Computed values

Compound  Symmetry  Theory  Shear modulus μ [GPa]  Elastic modulus (E) [GPa]  expt.
Y₃Pd₂Au₃  P4/mmm  r2SCAN+rVV10  39  105  -
Dy2(CN2)NBr  Cmmm  r2SCAN+rVV10  37.2  99.1  -
Ba₂Rh₃  P-3m1  DFT (PBEsol)  9  24  -
BiZnVO₅  P2₁/c  r2SCAN meta-GGA  34  88  -
ZnGa₂GeN₄  Pmn2₁  r2SCAN+rVV10  108  274  -
α-CuAlCl₄  -  r2SCAN meta-GGA  8  20  -
AgCrF6  P-1  r2SCAN meta-GGA  16  41  -
Zr₈O₃N₄  R-3m  r2SCAN meta-GGA  94  246  -
Hf3O3N2  Cmcm  r2SCAN meta-GGA  83  218  -
Y₄CuTe₃  Cmmm  r2SCAN meta-GGA  29  75  -
SmThN₂  R-3m  DFT (PBEsol)  98  248  -
Sn3W(PO4)6  R3  r2SCAN+rVV10  39  95  -
LiMgVO4  Cmcm  DFT-LDA  61  154  -
Ta₂Ge  I4/mcm  r2SCAN meta-GGA  97  252  -
NaFe₂Mo₂O₈(OH)·H₂O  Cm  r2SCAN meta-GGA  29  73  -
LiMnN2  I-42d  r2SCAN meta-GGA  51  131  -
RbMg₄Bi₃  P4/mmm  r2SCAN meta-GGA  12  31  -
Fe4Ni  Fmmm  r2SCAN meta-GGA  55  149  -
YAlSe₃  Pm  r2SCAN meta-GGA  18  45  -
K₂PbO₃  Cmc2₁  r2SCAN meta-GGA  19  50  -
CaIn7  Fm-3m  r2SCAN+rVV10  14  38  -
CsPdBi  P2₁/m  r2SCAN+rVV10  9  25  -
Y₃Te₂  Pnma  r2SCAN meta-GGA  38  97  -
BaSn3S4  P21/c  r2SCAN+rVV10  18  47  -
MgCu2  Cmcm  r2SCAN+rVV10  41  107  MgCu2 (Fd-3m): shear modulus 36 GPa (Voigt average from measured stiffnesses)
Fe₅Co₆Ga  Immm  r2SCAN meta-GGA  117  295  -
Al₈SiO₁₄  Cm  r2SCAN meta-GGA  104  262  -
Y₄NiS₃  Pm-3m  r2SCAN meta-GGA  44  114  -
Sc5GeTe4  R-3m  r2SCAN+rVV10  40  100  -
Zr₆C₂N  C2/m  r2SCAN meta-GGA  41  112  -
Sc₃MgRu₂  P4/mmm  r2SCAN meta-GGA  44  113  -
Ge5S6  R-3m  r2SCAN+D4  18  44  -